Computed values

According to rev-vdW-DF2, the reaction CH3O* → HCHO* + H* on Ru(0001) has a C-H separation at the saddle point for the dissociating bond of 1.49 Å, an imaginary frequency of the transition state (magnitude, rigid slab) of 791 1/cm, a net adsorbate charge at the transition state from Bader analysis of -0.51 e and a change in forward activation energy on including zero-point energy of -0.16 eV.